r2SCAN+rVV10 run on bare monoclinic ZrO2(-111), surface Zr atom (bonded to 6 O, and to F of the adsorbate; 1.4 Å below the adsorbate-free surface's top heavy atom) beside intact adsorbed hexafluoroacetylacetone (enol), coverage 0.75 per nm² (remark: at best metastable, as a reacted form is lower) finished: shortest bond length Zr-O = 2.05 Å, longest bond length Zr-O = 2.15 Å, bond length Zr-F (to the adsorbate) = 2.47 Å